## V$_{3}$NbTa in Cm, pressure: 6 GPa
DFT (r2SCAN) results
average volume per atom: 15 Å³ per atom

## Cu$_{2}$Nb in Immm
DFT (r2SCAN) results
remark: without LO-TO splitting
highest Γ-point phonon frequency: 230 cm⁻¹

## titanium orthosilicate (TiSiO$_{4}$) in F$\bar{4}$3m
SevenNet-l3i5 (machine-learned potential) results
average volume per atom: 21 Å³ per atom

## Na<sub>2</sub>ScO<sub>6</sub>I in R-3, No. 148
SOGGA results
C$_{13}$: 75.79 GPa
C$_{33}$: 208.6 GPa
C$_{44}$: 53.53 GPa
isotropic Poisson ratio (VRH): 0.280
speed of sound (longitudinal, polycrystalline): 6.928 km s⁻¹
transverse sound velocity v$_{t}$ of the polycrystalline aggregate: 3.833 km s⁻¹

## TaZrN2 in P-62m
DFT-PBEsol results
B$_{0}$: 293 GPa

## SnIr$_{3}$Ti$_{3}$Li$_{3}$Si$_{2}$ in Imm2, +2.25% (100) biaxial strain
hybrid DFT (HSE06) results
wavenumber of the lowest-lying optical phonon at the Brillouin zone centre (negative if imaginary): 102.5 cm⁻¹

## PtVHfS$_{6}$ in P3m1
r²SCAN+rVV10 results
maximum site-projected spin moment: 1.314 μB

## GaYGe$_{2}$ in P4/mmm
DFT (r2SCAN) results
remark: doubtful
avg. Fermi velocity v$_{F}$: 8.421 10⁵ m/s

## Al$_{5}$P$_{4}$Sb in I$\bar{4}$
GFN1-xTB (tight binding) results
average volume per atom: 22 Å³ per atom

## TiZr$_{2}$S$_{3}$H$_{3}$I$_{3}$ in Cm
rVV10 results
average volume per atom: 19 Å³ per atom

## NbTaVC$_{3}$ in Imm2
DFT (LDA) results
remark: doubtful: it includes the strain energy of another functional's geometry
formation enthalpy: -0.5 eV atom⁻¹

## PtPd$_{3}$Mg$_{4}$Ca$_{2}$ in Amm2
PET-OMat-S (machine-learned potential) results
transverse sound velocity v$_{t}$ of the polycrystalline aggregate: 1.954 km s⁻¹
Θ$_{D}$ (elastic): 236.1 K